Simulation summary

Q: What does binary-encounter-Bethe (BEB) theory on Hartree-Fock orbitals with an ωB97M-V threshold give for gaseous MoCl2Br (name: bromodichloromolybdenum) (remark: not checked against measurements; Hartree-Fock's electronic state may differ from DFT's)?
A: The electron-impact total ionization cross section (TICS) at 70 eV is 13.8 Å², the electron-impact total ionization cross section (TICS) at 100 eV is 13.3 Å², the electron-impact total ionization cross section (TICS) at 200 eV is 10.4 Å², the electron-impact total ionization cross section (TICS) at 500 eV is 6.02 Å² and the electron-impact total ionization cross section (TICS) at 1000 eV is 3.63 Å².

Task: estimate the r2SCAN ΔSCF on r2SCAN+rVV10 geometries result for a Cl atom (in Cl4Mo; bonded to Mo) of the adsorbed product of the step O-H* + MoCl5 → O-MoCl4* + HCl on hydroxylated monoclinic HfO2(-111), with 2.3 terminal OH and 2.3 bridging OH per nm² (coverage 0.76 per nm²) (remark: not checked against measurements; the product may have lower forms).
Answer: ΔBE(Cl 2p3/2) vs. Cl bonded to H in HCl(g) -4.09 eV, initial-state component of the Cl 2p3/2 binding energy shift with respect to Cl bound to H in gaseous HCl -1.19 eV and screening contribution to the Cl 2p3/2 binding energy shift with respect to Cl bound to H in gaseous HCl -2.90 eV

Q: What does r2SCAN+rVV10//rev-vdW-DF2 give for the elementary step RuCl2(CO)3* + Si* → RuCl(CO)3* + SiCl* on Ru(0001) (remark: the same calculation in rev-vdW-DF2 missed its lab check; only an estimate, as no saddle converged; further bonds break past the saddle)?
A: The ETS − EIS, with the reactants adsorbed separately as the initial state is 0.51 eV.

Q: What does DFT-PBEsol give for LaPtAl intermetallic in Pnma (r2SCAN-relaxed structure, b < a < c)?
A: The vF (Fermi-surface average) is 3.78 ×10⁵ m/s.